DFT results

| formula | space group | system | functional | mean distance to the nearest neighbour [Å] | shortest distance from Pb to its first shell of neighbours [Å] | longest distance from Pb to its first shell of neighbours [Å] |
|---|---|---|---|---|---|---|
| cubic lead chloride (PbCl2) | Fm-3m | +3% [110] uniaxial strain, lateral dimensions fixed | PBEsol | 3.009 | 3.009 | 3.049 |